Simulation summary

C4H14I2CoN2O6 [P21/c] by PBEsol => cell volume per atom 12.0 Å3/atom
Sr2Rh3Pt [R-3m], under an applied pressure of 2.5 GPa by r²SCAN => a-axis length 5.410 Å, unit-cell edge length c 13.38 Å, mass density 9.972 g/cc, mean nearest-neighbour distance 2.865 Å, average distance from the Sr site to its 16 nearest neighbors 3.218 Å
YNiIn [C2/m] by MS0 (remark: doubtful: it includes the strain energy of another functional's geometry) => ΔE (vs. P-62m phase) 25.74 meV atom⁻¹
MnIr3Al2 [P-3m1], at 15 GPa by PBEsol => (V − V0)/V0 -5.148 %
TaNb2WTe8 [Imm2] by r2SCAN+rVV10 => average DOS within approximately ±0.4 eV of the Fermi level 0.598 states/eV per atom
Ni5Au3In4 [P3m1] by LDA (remark: doubtful: it includes the strain energy of another functional's geometry) => heat of formation 0.04 eV atom⁻¹
In2O6BrCl [R3m] by PBEsol => cell volume per atom 17.4 Å3/atom
Mg4RhPdGe2 [P-6m2] by PBEsol+DMFT => largest long-lived d-shell local moment in the paramagnetic state 0.024 μ_B, max. instantaneous d moment 1.055 μ_B, quasi-particle mass in units of the bare band mass 1.019
CdCu7O8 [P3m1], under biaxial strain of -1.5% in the (0001) plane, other dimensions fixed by r²SCAN => average DOS within approximately ±0.4 eV of the Fermi level 0.990 states/eV per atom, elastic strain energy 5.096 meV atom⁻¹, avg. in-plane stress (+ = tension) -4.420 GPa
RbBiS2 [R3m] by HSE06 => me* 0.25 m₀
Au4In3Sn3Sb2 [R3m] by PBEsol => heat of formation -0.13 eV atom⁻¹
Y2InC [P63/mmc] by r²SCAN => heat of formation -0.58 eV atom⁻¹
SnReS2Se2 [P-3m1] by MVS => theoretical bandgap energy 0.00 eV
Y2Sc2InN5 [Immm] by HSE06 (remark: doubtful: it includes the strain energy of another functional's geometry) => E − E(Imm2 ordering) 6.159 meV atom⁻¹
LaInSe3 [R3m] by PET-OMAD-S+D3(BJ) (machine-learned potential) => heat of formation -1.03 eV atom⁻¹
bismuth oxide (Bi2O3) [P31c] by DSH => theoretical lowest direct bandgap 2.723 eV [experiment: Bi2O3 (β, tetragonal, P-421c): band gap = 2.58 eV]